Calculated properties

Ti5Co4Al (P4/mmm) was studied in PBEsol (remark: without LO-TO splitting), where its highest Γ-point phonon frequency equals 316 cm-1.